Simulation summary

formula	system	method	remark	ΔEf (charge state +1) [eV]	ΔEf (charge state 0) [eV]	ΔEf (charge state -1) [eV]	ΔEf (charge state -2) [eV]
a-O₀.₅₇₁₄In₀.₁₄₂₉Ga₀.₁₄₂₉Zn₀.₁₄₂₉	Tl atom occupying a Ga site (Tl_Ga), averaged over sites, EF − Ev = 0, μ(Tl) = E(hcp Tl) and μ(Ga) = E(α-Ga) per atom	r2SCAN meta-GGA	the same calculation in HSE06 failed its lab check; a learned potential made the glass	3.77	3.77	5.73	7.20